formula, space group, functional, remark, formation energy [eV/atom]
Al₈P₂N₃Sb₃, "P3m1, No. 156", DFT-PBE, -, -0.3
Ge2InSbTe5, Cm, rSCAN, doubtful: it includes the strain energy of another functional's geometry, -0.1
NiCo₄Si₁₀, "C2/m, No. 12", DFT-PBEsol, doubtful: it includes the strain energy of another functional's geometry, -0.6
ZnBaAsF, "P4/nmm, No. 129", DFT-PBE, -, -1.9